Calculated properties

At the HSE06-D3(BJ)//r2SCAN+rVV10 level, a neutral C atom on Si's site in clean Si(001)-2×1, strained by −3.0% in its plane (2.22 nm² cell) (remark: its k-points omit Γ, so the gap may be too wide) shows a calculated gap of the thin slab with its surface states (with C in the fourth atomic layer (under a dimer row)) of 1.04 eV, a highest occupied level of the slab (with C in the fourth atomic layer (under a dimer row), relative to vacuum) of -5.43 eV, a lowest unoccupied level of the slab (with C in the fourth atomic layer (under a dimer row), relative to vacuum) of -4.38 eV, a calculated gap of the thin slab with its surface states (with C in the sixth atomic layer) of 1.09 eV, a highest occupied level of the slab (with C in the sixth atomic layer, relative to vacuum) of -5.45 eV and a lowest unoccupied level of the slab (with C in the sixth atomic layer, relative to vacuum) of -4.37 eV. According to HSE, interstitial H near the Si(111)/SiO2 interface (0.1 Å into the amorphous SiO2 from interface 2, bonded to 2 Si at charge +1, bonded to 1 Si at charge -1) (remark: one site in one model; a metastable level; this method missed its lab check; includes rebonding) has a vertical CTL (-1 → 0) referenced to the Si VBM of 0.27 eV, a relaxation energy after the vertical transition from charge -1 to 0 of 0.60 eV and a mass-weighted displacement ΔQ between charge states 0 and -1 of 4.8 amu^½ Å. According to r2SCAN ΔSCF on r2SCAN+rVV10 geometries, an N atom (in C2H6N; bonded to 2 C, and to 2 Mo of the surface) of the adsorbed product of the step Ta(NMe2)5 → Ta(NMe2)4* + NMe2* on pristine molybdenum (110) substrate (coverage 0.89 per nm²) (remark: its lab check passed, but had no case like this; the product may have lower forms) has a N 1s binding energy (referenced to the Fermi level, calibrated to one measured line) of 398.60 eV. According to scalar-relativistic r2SCAN, a two-atom system of uncharged S and La in free space (lowest electronic state found, spin-unrestricted) has a mean-square total spin ⟨S²⟩ at a distance of 0.25 Å of 3.75, a mean-square total spin ⟨S²⟩ at a distance of 0.3 Å of 4.76, a mean-square total spin ⟨S²⟩ at a distance of 0.35 Å of 0.75, a mean-square total spin ⟨S²⟩ at a distance of 0.4 Å of 0.75, a mean-square total spin ⟨S²⟩ at a distance of 0.45 Å of 0.75 and a mean-square total spin ⟨S²⟩ at a distance of 0.5 Å of 0.76. According to PBEsol (partly with r2SCAN force constants) + T-matrix and Boltzmann transport, Zr on In's site in zinc-blende InP (space group F-43m) (charge +1, no free-carrier scattering, 1e20 defects/cm³, 300 K, relaxation-time approximation) (remark: the same calculation in r2SCAN missed its lab check on dopants that give free carriers; the defect's scattering is probably a little low) has a ν at 50% cumulative κ_L of 1.2 THz and a cutoff phonon mean free path for 50% accumulation of κ_lat of 280 nm. According to ωB97M-V/SMD//B3LYP-D4 with no outer waters, the aqueous conversion of [Ta(O2)2(OH)3]²⁻ (distorted pentagonal bipyramidal, singlet, ligand bound by 4 O) to [Ta(HO2)(O2)(OH)4]²⁻ (pentagonal bipyramidal, singlet, ligand bound by 3 O, protonated at O) (balanced by liquid water; ligand, in any protonation state: peroxide) (remark: not checked against measurements) has a standard Gibbs energy change at 25 °C of 21.3 kJ mol⁻¹. At the detailed balance with unit sticking on rev-vdW-DF2 level, CH3N(CH3)CHCHN(CH3)CH3 adsorbed on Ni-terminated δ-Ni2Si(100) (axes b < a < c) (remark: this method missed its lab check on binding energies) shows a log10 k_des (s⁻¹) at 200 °C of -6.1, a log10 k_des (s⁻¹) at 300 °C of -1.7 and a log10 k_des (s⁻¹) at 400 °C of 1.3. At the HSE06 ΔSCF on r2SCAN+rVV10 geometries level, an N atom (in C6H19AlN3; bonded to 2 C and Al; accepting an H bond from O) of reacted Al(NMe2)3 (turned into C6H19AlN3 (with H from the slab, on O)) on (101)-oriented α-cristobalite SiO2 with a single-silanol surface concentration of 4.9 × 10¹⁴ cm⁻² (coverage 0.61 per nm²) (remark: not checked against measurements; other products may be lower) shows a N 1s binding energy shift relative to N bonded to 2 C and Al in gas-phase Al(NMe2)3 of 0.47 eV. According to transition-state theory on PBE0-D3(BJ) on r2SCAN+rVV10 geometries, one HF molecule in H-free amorphous silicon oxycarbide with 9 at.% C (Si42C10O64 model) (remark: not checked against measurements; the glass is a bond-switching model; for the intact gas, which may also react with the glass; uncertain by an order of magnitude or more; a real film may be far more permeable; in some cells a lower path may be missing, or one of the path's saddles is unconfirmed, so the barrier may be too low) has a log10 permeability in mol/(m s Pa) at 200 °C (dilute-gas limit, median of 5 cells) of -14.7, a log10 permeability in mol/(m s Pa) at 400 °C (dilute-gas limit, median of 5 cells) of -14.7 and a log10 permeability in mol/(m s Pa) at 900 °C (dilute-gas limit, median of 5 cells) of -14.7. At the HSE06+D3(BJ) level, a Se vacancy with added 2 H near the interface of amorphous HfO2 on monolayer WSe2 (1.6 Å into the monolayer WSe2 from interface 1) (remark: one site in one model) shows an integrated spin density in charge state -3 of 1 μB and a largest Hirshfeld atomic magnetic moment, on W, in charge state -3 of 0.67 μB. At the LAK on r2SCAN geometries level, an O atom (bonded to 3 In and 1 Zn; 2.80 Å from the defect) at an O vacancy (charge +2; the missing O was bonded to 3 In and 1 Ga; nearest metals In at 2.2 Å, Ga at 2.4 Å, In at 2.4 Å, In at 2.6 Å and Ga at 3.4 Å) in amorphous InGaZnO4 (remark: such values missed their lab check; a learned potential made the glass) shows a ¹⁷O quadrupole coupling C_Q (eQV_zz/h) of 3.25 MHz. According to HISS, Zr_{Al} in wurtzite AlN (net spin 1 μB at charge 0 and 2 μB at charge -1) (remark: such values missed their lab check) has a spectral width of the emission at T = 0 K (h⁺ capture, initial q = -1) of 0.51 eV. At the LC-ωPBE-D3(BJ)/SMD//B3LYP-D4 level, Si(OSiH3)3–CH3 + H3PO4 (aqueous Si–C cleavage, low-k organosilicate cluster model) (3 further explicit waters, etchant at 1 mol/L, direct path with no adduct) (remark: this method missed its lab check) shows a Gibbs energy change ΔG for forming the prereaction complex from the separated reactants at 25 °C of 29.2 kJ mol⁻¹, a Gibbs energy of the transition state relative to the separated reactants (Si-O forms, Si-C breaks and 2 H transfers, 25 °C) of 189.5 kJ/mol and a G_rel of the product complex (25 °C, reference: infinitely separated reactants) of -69.7 kJ mol⁻¹. At the optB88-vdW//rev-vdW-DF2 level, Ir(cod) adsorbed on Si-terminated IrSi(011) (axes b < a < c) (cod: 1,5-cyclooctadiene) (remark: the same calculation in rev-vdW-DF2 missed its lab check) shows a formation energy (reference species: Ir(s), CH4(g), H2(g)) of 6.12 eV. At the PBEsol on r2SCAN+rVV10 geometries level, La substituting for Hf at the 180° domain wall on (010) in ferroelectric orthorhombic (Pca2_1) HfO2 (with the tetragonal pattern kept and the polar layers in register, charge -1, defect at (0, 0, 0) of the non-polar parent's cell, one defect per 106 Å² of wall, wall moving with oxygen staying in its cation tetrahedron) (remark: not checked against measurements) shows an activation energy for motion of an equal area of pristine domain wall of 0.463 eV. According to HSE, Au adatom on freestanding monolayer 1T-HfSe2 (remark: such values missed their lab check) has a charge-state transition level (+/0) referenced to the VBM of 1.11 eV, a charge-state transition level (+/0) under the CBM of 0.25 eV and a (+1/0) charge transition level relative to the vacuum level of -5.03 eV. At the HSE06+rVV10 on r2SCAN+rVV10 geometries level, single Cr atom on freestanding 1H-MoTe2 monolayer with one Te vacancy in the top Te layer (remark: not checked against measurements; from below, a trap on the path costs more to leave) shows an E_b(top→bottom) through the sheet, referenced to the landing site of 3.06 eV and a ΔE‡ for upward passage through the sheet, relative to the landing site on the lower face of 1.53 eV. At the ωB97M-V without VV10//ωB97X-D3(BJ) level, gaseous MnI(CO)4 (name: tetracarbonyliodomanganese) shows a molecular dipole moment of 2.28 D. According to LAK on r2SCAN geometries, an O atom (bonded to 2 Ga and 1 Zn at 1.87 to 1.98 Å) in amorphous In-Ga-Zn oxide (In:Ga:Zn = 1:3:2) (defect-free, quenched sample 3) (remark: such values missed their lab check; a learned potential made the glass) has a ¹⁷O quadrupole coupling C_Q (eQV_zz/h) of 5.92 MHz. According to rev-vdW-DF2, dissociation of adsorbed Al(C2H5)3Br into Al(C2H5)3* and Br* on Al-terminated Al3Ta(110) (remark: the barrier may be too low, as DFT didn't follow the whole path) has an Al–Br distance in the transition state, breaking bond of 3.46 angstrom, a ν_imag of the transition state (magnitude, slab frozen) of 31 cm-1, a net charge on the adsorbate at the saddle point (Bader partitioning) of -0.88 e and a zero-point energy correction to the forward activation energy of 0.00 eV. According to RPBE, a regular Si-N bond near the interface of Si3N4 on the polar faces of GaN (1.1 Å into the amorphous Si3N4 from interface 2, the N face, (000-1), of GaN against Si3N4, total charge 0, reaction: Si-N + H2 → Si-H + H-N) (remark: one path at one site in one model; the bonds that change differ from those named; not checked against measurements) has an E_TS − E_IS of 2.54 eV, a back-reaction barrier, E_b,rev of 2.12 eV and a total-energy change from initial to final state of 0.42 eV. At the scalar-relativistic ωB97M-V level, a two-atom system of uncharged B and Kr in free space (lowest electronic state found, head-on collision, by centre-of-mass energy) (remark: not checked against measurements) shows a distance of closest approach at 1 eV of 2.067 angstrom, a distance of closest approach at 3 eV of 1.700 angstrom, a distance of closest approach at 10 eV of 1.359 angstrom, a distance of closest approach at 30 eV of 1.093 angstrom, a distance of closest approach at 100 eV of 0.811 angstrom and a distance of closest approach at 300 eV of 0.565 angstrom. At the binary-encounter-Bethe (BEB) theory on Hartree-Fock orbitals with an ωB97M-V threshold level, gaseous Ru(PF3)3 (name: tris(trifluorophosphine)ruthenium) (remark: not checked against measurements; Hartree-Fock's electronic state may differ from DFT's; a ground state's spin is unsure) shows a maximum total electron-impact ionization cross section of 19.7 Å² and an electron energy at the peak of the ionisation cross section of 108 eV. At the PBE0-D3(BJ)/SMD//B3LYP-D4 level, the aqueous cleavage of the Si-O bond of SiF2-O in the ring SiF2O(SiH2O)3 (a cluster model of SiO2) by HF2⁻ (3 further explicit waters, etchant at 1 mol/L, associative path) (remark: this method missed its lab check) shows a Δ‡G at 25 °C (greatest increase from the reactants or any preceding local minimum) of 33.5 kJ mol⁻¹ and a common logarithm of the transition-state theory (TST) rate per bond per second in 1 molar etchant at 25 °C of 6.9. According to HSE06 on r2SCAN geometries, an O atom (bonded to 1 Ga and 3 Zn; 3.22 Å from the defect) at an O vacancy holding one H (charge +1; as H on metal; the missing O was bonded to 1 In, 2 Ga and 1 Zn; nearest metals Ga at 2.0 Å, Ga at 2.2 Å, Zn at 2.2 Å, In at 2.6 Å and Ga at 2.9 Å) in amorphous In-Ga-Zn oxide (In:Ga:Zn = 2:3:1) (remark: such values missed their lab check; a learned potential made the glass; includes a lasting rearrangement of the glass) has a ¹⁷O quadrupole coupling C_Q (eQV_zz/h) of -1.76 MHz. According to rev-vdW-DF2//r2SCAN+rVV10, the reaction O-H* + hexyne → O-(hexyne·H)* (hexyne = 3-hexyne) on OH-terminated a-WO3 (4.1 OH/nm²) as a model for tungsten native oxide (1.46 nm² cell) (remark: r2SCAN+rVV10 missed its lab check on barriers; one patch of a glass that a learned potential made) has an activation energy E_a referenced to the adsorbed state of 0.99 eV and an energy of the transition state with respect to the separated reactants of 0.16 eV. According to harmonic transition-state theory on optB88-vdW//rev-vdW-DF2, the dissociation of adsorbed Ir(CH2CHCH2)3 into adsorbed Ir(CH2CHCH2)2(CH2CCH2) and H on Ir(111) (remark: the same calculation in rev-vdW-DF2 missed its lab check on barriers) has a log10(k_f/s⁻¹) at 200 °C of 10.2, a log10(k_f/s⁻¹) at 300 °C of 10.8, a log10(k_f/s⁻¹) at 400 °C of 11.2, a log10(k_rev/s⁻¹) at 300 °C, per site at unit coverages of -13.1 and a log10 of the reactive uptake coefficient per gas-surface collision at T = 300 °C of 0.0. At the ωB97M-V/SMD//B3LYP-D4 level, the reaction of HF with InCl2(H2O)–SbH2 (model compound for InSb) that cleaves the In–Sb linkage in aqueous solution (3 further explicit waters, etchant at 1 mol/L, a path on which the metal first binds the new group) (remark: this method missed its lab check; the metal has fewer neighbors than in many solids, so may react far more easily than its film; the metal may hold too few waters; ωB97M-V's barriers on metals are below measured ones) shows a gas-phase electronic energy component of the Gibbs free energy of activation at 25 °C of 51.3 kJ mol⁻¹, a continuum solvation contribution to the Gibbs energy of activation at 25 °C of -0.1 kJ mol⁻¹, a ZPE correction to the activation free energy at 25 °C of -3.1 kJ mol⁻¹, a finite-temperature enthalpy correction to the Gibbs free energy barrier (without ZPVE) at 25 °C of 0.5 kJ mol⁻¹ and an entropic contribution (−TΔS‡) to the Gibbs free energy of activation at 25 °C of 52.0 kJ mol⁻¹. At the one-shot HSE06 on r2SCAN+rVV10 orbitals and geometries level, an isolated slab of 6 cation layers cleaved from bulk rutile GeO2 (P42/mnm) along the (101) plane (at -2% biaxial strain, bare) (remark: not checked against measurements; the k-mesh can miss a band edge) shows a depth of the bulk conduction band minimum below the mean vacuum level of the two faces of 4.97 eV. According to transition-state theory on optB88-vdW//r2SCAN+rVV10, the reaction MoO2(acac)2 → MoO2(acac)* + acac* (MoO2(acac)2 = bis(acetylacetonato)dioxomolybdenum) on amorphous TiO2 with 4.1 OH/nm² (1.46 nm² cell, gas at 10 Pa) (remark: r2SCAN+rVV10 missed its lab check on sticking probabilities; a higher saddle may lie on the way; a lower, reacted state exists; an unconfirmed saddle; an upper limit; one patch of a glass that a learned potential made) has an Arrhenius activation energy for reaction from the adsorbed state (250 °C) of 0.62 eV, a log10 of the forward rate constant from the adsorbed state (s⁻¹) at 250 °C of 6.1, a common logarithm of the rate coefficient for the reverse process (per second) at 250 °C of 4.5 and a log10(forward TOF / s⁻¹) at 250 °C, without the back reaction of 4.1. According to r2SCAN+rVV10, an inhibitor layer of diethyl sulfide (bound by Et2S → C4H9S* + ½ H2) on clean (111) surface of copper (1.48 nm² cell) (remark: this method missed its lab check on layers' densities and losses; the full layer is unfavourable at 200 °C and 100 Pa) has a full-layer coverage, until sites run out or further molecules gain over 0.5 eV less than the first of 2.7 molecules per nm². According to r2SCAN+rVV10, Gd-doped polar orthorhombic HfO2 (Pca2₁) with Gd on 12.5% of cation sites and charge-compensating vacancies on 3.12% of O sites ((001) film at 0% biaxial strain, one quasi-random Hf28Gd4O62 cell, single domain, axis 1 the long one and 3 along the polarization as counted from fluorite) has a frozen-ion piezoelectric stress coefficient e33 of 0.50 C m⁻², an e33, ionic part of -1.37 C m⁻² and a clamped-ion C33 of 429 GPa.